DFT results

Crystal, Case, Functional, Remark, "ΔEB(O 1s) w.r.t. perfect bulk (initial-state approx., 1 atom, 4.4 Å from defect center) [eV]", "ΔEB(O 1s) w.r.t. perfect bulk (initial-state approx., 1 atom, 5.1 Å from defect center) [eV]"
monoclinic HfO₂, "Sn_Hf-Sn_Hf complex, in the q = -2 charge state", r2SCAN meta-GGA, such values missed their lab check, -0.77, -0.58